Calculated properties

Task: estimate the TASK result for Ba2CuTeO6 (#12) (on the r2SCAN structure).
Answer: calculated E$_{g}$^dir 1.22 eV

Q: What does revTPSS give for CoPt$_{3}$ (Pm-3m)?
A: The cell parameter a is 3.840 Å.
Experiment gives it a = 3.831 Å (ordered Cu3Au type).